{"formula": "Ni6GaB2", "sg": "Immm", "xc": "r2SCAN", "unscreened free-electron (Drude) plasma energy [eV]": 2.68, "lowest unscreened intraband plasma energy over electric-field directions [eV]": 2.31, "lowest plasmon energy [eV]": 21.31, "quasi-static Q_LSPR (−ε_1/ε_2) at 633 nm": 0.30, "opaque-surface solar absorptance α_sol [%]": 36, "visible light transmission (VLT) through a 10 nm film [%]": 23}
{"formula": "Y2CuInS4", "sg": "Cmcm", "xc": "r2SCAN", "C11 [GPa]": 115, "C12 [GPa]": 36.7, "C13 [GPa]": 27.8, "C22 [GPa]": 84.9, "C23 [GPa]": 43.2, "C33 [GPa]": 103}
{"formula": "BaCa3Rh", "sg": "Pmma", "xc": "r2SCAN", "worst-axis ρ_0λ [×10⁻¹⁶ Ω m²]": 63.6, "spin polarization of the current [%]": -14}
{"formula": "CsBaPaS4", "sg": "I4mm", "xc": "r²SCAN+rVV10 shifted to the HSE06 gap", "ordinary refractive index at 589 nm": 2.46, "refractive index at 589 nm for light polarized along c": 2.48}
{"formula": "FeCo4Ga", "sg": "C2/m", "xc": "r2SCAN", "formation energy [eV atom⁻¹]": -0.1}
{"formula": "MgCuGa5", "sg": "P4/mmm", "xc": "r2SCAN", "nearest-neighbour bond length d(Cu–Ga) [angstrom]": 2.53, "Ga–Ga nearest-neighbor distance [angstrom]": 2.77, "nearest-neighbour bond length d(Mg–Ga) [angstrom]": 2.88}
{"formula": "Hf3Ti2As3", "sg": "P63/mcm", "xc": "r2SCAN", "orbital-resolved DOS at E_F for Hf 5d (eV⁻¹ per Hf atom)": 1.19, "orbital-resolved DOS at E_F for Ti 3d (eV⁻¹ per Ti atom)": 1.09, "orbital-resolved DOS at E_F for As 4s (eV⁻¹ per As atom)": 0.025, "orbital-resolved DOS at E_F for As 4p (eV⁻¹ per As atom)": 0.095}
{"formula": "Y2Ti2O5Te2", "sg": "I4/mmm", "xc": "r²SCAN+rVV10", "density of electronic states at ε_F [per eV per atom]": 0.17}
{"formula": "SrMgZnAl2", "sg": "Imm2", "xc": "r2SCAN", "orbital-resolved DOS at E_F for Sr 4d (eV⁻¹ per Sr atom)": 0.47, "orbital-resolved DOS at E_F for Zn 3d (eV⁻¹ per Zn atom)": 0.008, "orbital-resolved DOS at E_F for Al 3p (eV⁻¹ per Al atom)": 0.42}
{"formula": "La2Ir3Al", "sg": "R-3m", "xc": "r2SCAN", "Bader volume averaged over La sites [Å^3]": 19.1, "Bader volume averaged over Ir sites [Å^3]": 23.4, "Bader volume averaged over Al sites [Å^3]": 6.8}
{"formula": "CsLiNpBr6", "sg": "P-31c", "xc": "r²SCAN+rVV10", "average electron effective mass [m0]": 41.00}
{"formula": "Sr2PtSn6", "sg": "Amm2", "xc": "r2SCAN", "worst-axis ρ_0λ [×10⁻¹⁶ Ω m²]": 108}